DFT results

Calculations on AuRu2Y3 (P4/mmm, no. 123) (uniaxial [100] strain of +1.5%) with r2SCAN-L yield a volume of 21.0 Å³/atom.
With DFT (r2SCAN), we obtain for As6BaCa8 (R-3, no. 148) a volume of 30.1 Å³/atom.
With DFT (PBEsol), we obtain for AlO6ScZn3 (R3m, no. 160) a volume of 11.1 Å³/atom.
With DFT (r2SCAN), we obtain for CdMn3N (Pm-3m, no. 221) (remark: not the ground state) a volume of 13.3 Å³/atom.
With hybrid DFT (HSE06), we obtain for SiTa (Pnma, no. 62) (uniaxial [001] strain of +0.5%) a volume of 15.2 Å³/atom.
With r2SCAN+rVV10, we obtain for Sr2HfO4 (Pbam) a volume of 14.7 Å³/atom.
Calculations on F2HTl (R-3m, no. 166) with DFT-LDA yield a volume of 18.1 Å³/atom.
Calculations on CdMgSe2TeZn (Cm, no. 8) with PET-OMAD-S (machine-learned potential) yield a volume of 27.5 Å³/atom.